| Formula | Functional | Result |
|---|---|---|
| CH3N(CH2)NH2_ads on cobalt (0001) | rev-vdW-DF2 | shortest C-Co distance (adsorbate C, surface Co) 2.02 angstrom; shortest N-Co distance (adsorbate N, surface Co) 2.06 angstrom; maximum C–N bond distance in the adsorbate 1.48 angstrom; d(N–N) in the adsorbate 1.46 angstrom |
| CH3CHC adsorbed on the Al/Co-terminated CoAl(110) surface | rev-vdW-DF2 | shortest C-Co distance (adsorbate C, surface Co) 1.77 angstrom; shortest C-Al distance (adsorbate C, surface Al) 2.41 angstrom; longest C-C bond length in the adsorbate 1.51 angstrom; intra-adsorbate C–H bond length 1.10 angstrom |